First-principles data

low-density amorphous structure of InGaZnO4 at 5.53 grams per cubic centimetre, O atom (bonded to 1 Ga and 2 Zn; 3.49 Å from the defect) at an O vacancy (charge 0; the missing O was bonded to 1 Ga and 2 Zn; nearest metals Ga at 1.4 Å, Zn at 1.8 Å, Ga at 2.9 Å, Zn at 3.1 Å and Ga at 3.8 Å); r2SCAN (remark: such values missed their lab check; a learned potential made the glass); quadrupole coupling C_Q of ¹⁷O -5.45 MHz; field-gradient asymmetry η 0.87
tetragonal (P42/nmc) phase of ZrO2 doped with Mg on 3.12% of cation sites, with 1.56% of the O sites vacant for charge compensation, ε_xx = ε_yy = -3% referred to the polar phase's (001) plane, this phase's own lowest-energy orientation, one SQS realization, Zr31MgO63; HSE06 on r²SCAN+rVV10 geometries (remark: not checked against measurements); highest filled level relative to the polar Pca21 film's (aligned at the anions) -0.03 eV; lowest empty level relative to the polar Pca21 film's (aligned at the anions) 0.34 eV
hydrogen-covered 4H-SiC(11-20), neutral P atom on Si's site, 1.07 nm² surface cell; r²SCAN+rVV10; mean length of the P atom's bonds to the host (in the top atomic layer) 2.06 Å; mean length of the P atom's bonds to the host (in the second atomic layer) 1.82 Å; mean length of the P atom's bonds to the host (in the third atomic layer) 1.82 Å; mean length of the P atom's bonds to the host (in the fourth atomic layer) 1.81 Å; mean length of the P atom's bonds to the host (in the fifth atomic layer) 1.82 Å; mean length of the P atom's bonds to the host (in the top atomic layer, without that site's H) 1.88 Å
wurtzite ZnO doped with 33.3% Mg on the cation sites, (0001) film, equibiaxial strain -3%, one SQS realization (Zn32Mg16O48), lowest unconstrained path found for polarization switching in 48 f.u.; HSE06 on r²SCAN+rVV10 geometries; calculated band gap (at the transition state) 3.2 eV
amorphous Si3N4 with 4.3 NH2 and 4.3 NH per 100 Å² of surface, (1-ethyl-1,4-cyclohexadiene)(ethylbenzene)ruthenium adsorbed on a full inhibitor layer of acetylacetone (enol) (bound by Hacac + NH2* → C5H7O2* + NH3; 3.4 per nm²), 1.16 nm² supercell; transition-state theory on r²SCAN+rVV10 (remark: not checked against measurements; crowded by its periodic images; one patch of a glass that a learned potential made; the slab has a lower form; with estimated vibrations); Arrhenius activation energy of molecular desorption (250 °C) 0.78 eV; log10 of the prefactor of molecular desorption in s⁻¹ (250 °C) 19.1; log10 of the rate constant of molecular desorption in s⁻¹ (150 °C) 9.8; log10 of the rate constant of molecular desorption in s⁻¹ (250 °C) 11.6; log10 of the rate constant of molecular desorption in s⁻¹ (350 °C) 12.7
Pd2Al3 (space group P-3m1), randomly placed Al atoms on Pd sites, 6.0 per 100 lattice sites, or 15% of the Pd sites; r²SCAN on PBEsol geometries; density of states at the Fermi level 0.20 states/(eV atom)
the reaction Al(N(CH3)2)F* → AlF* + N(CH3)2* on Al/Ir-terminated IrAl(110); RPBE//rev-vdW-DF2; activation barrier from the adsorbed reactant 0.92 eV
the reaction CNH* → CN* + H* on Si-terminated tetragonal WSi2(112); optB88-vdW//rev-vdW-DF2 (remark: not checked against measurements; the surface itself rearranges); reaction energy (each species adsorbed separately) -0.35 eV
isolated Ru adatom at the B step of Ru(0001) (triangular microfacet) whose edge row has Ti in every third site; RPBE (remark: the adatom is metastable, as it's lower once it enters or rearranges the surface; functionals disagree on its spin; the added element's arrangement is assumed); energy at the step's foot relative to the terrace -0.423 eV
a-SiCN:H with 39 at.% H (modeled as Si36N22C28H54), reaction Si-C + HF → Si-F + H-C of one molecule with one Si-C bond, at one 1.89 Å Si–C bond selected for a low-energy product, attacked Si coordinated by 1 H, 1 N and 2 C, leaving C by 1 H and 3 Si at 90°, 110° and 146° to that bond; rev-vdW-DF2 on r²SCAN+rVV10 geometries (remark: not checked against measurements; the glass is a bond-switching model); energy of the molecule beside the bond before it reacts (relative to the free gas and the empty glass) -0.32 eV
gaseous Mo(CO)3(PH3), name: tricarbonyl(phosphine)molybdenum; binary-encounter-Bethe (BEB) theory on Hartree-Fock orbitals with an ωB97M-V threshold (remark: not checked against measurements; Hartree-Fock's electronic state may differ from DFT's); peak total electron-impact ionization cross section 18.3 Å²; electron energy at the peak of the ionization cross section 78 eV
gas-phase dissociation SiMe3(vinyl)⁺ → SiMe2(vinyl)⁺ + CH3; ωB97M-V//ωB97X-D3(BJ) (remark: not checked against measurements); dissociation energy at 0 K 0.85 eV